With hybrid DFT (HSE06), we obtain for a Sn–Sr defect pair (Sn_Hf–Sr_Hf) in monoclinic hafnium oxide (charge -1, spin 1/2, about C1 symmetry, nucleus: Hf with 7 O at 2.03 to 2.29 Å, 2.14 Å from the atom with the most spin) (remark: this charge is never the stable one) a spin density integrated over the atom's Voronoi cell of 0.000 electrons and an atomic d spin population ρd (PAW sphere) of -0.001 electrons.
Calculations on a Cl–Ti defect pair (Cl_C–Ti_Si) in 4H-silicon carbide (4H polytype, charge +1, spin 1, on the quasi-cubic site of C and the quasi-cubic site of Si, about Cs symmetry, nucleus: Si with 3 C at 1.83 to 1.84 Å and 2 Si at 2.61 to 2.62 Å, 4.14 Å from the atom with the most spin) with DD-PBE0 on HSE06 geometries (remark: the ground state is unsure) yield a spin density integrated over the atom's Voronoi cell of 0.344 electrons.
Calculations on a Cl–La defect pair (Cl_O–La_Zr) in baddeleyite (zirconia) (charge -1, spin 1/2, on the O site with 3 Zr at a mean 2.09 Å, about C1 symmetry, nucleus: Zr with 7 O at 2.05 to 2.28 Å, 5.57 Å from the atom with the most spin) with DD-PBE0 on HSE06 geometries yield a spin density integrated over the atom's Voronoi cell of 0.005 electrons.